First-principles data

NbO2 (P21/c) by r2SCAN shifted to the HSE06 gap => refractive index at 589 nm at 30° to the c axis 2.04, n(589 nm) at 34° from the a axis 2.41, index of refraction for b-polarized light (589 nm) 3.08
Sr2Ir2CuSi3 (Amm2) by r2SCAN => ε_2^inter(0.5 eV) 30, ε_2^inter(0.75 eV) 20, ε_2^inter(1 eV) 20, ε_2^inter(1.25 eV) 21, ε_2^inter(1.5 eV) 26, ε_2^inter(2 eV) 15
hexagonal Hf2Co4P3 (No. 189) by r2SCAN => net magnetization 0.06 μ_B/atom
triclinic C12H16I3KMnO15 (No. 1) by r2SCAN+U+rVV10 => manganese site moment 4.28 μB